Cu (Fm-3m, No. 225), constant hydrostatic P = −2 GPa, tension ∥ [100], other σ$_{ij}$ relaxed, σ and ε referenced to the state under P alone | DFT (r2SCAN) (remark: not checked against measurements; in r2SCAN an instability sets in before the peak) | ideal tensile strength (first peak of the true stress) 25.8 GPa | engineering tensile strain at the peak stress 37.5 %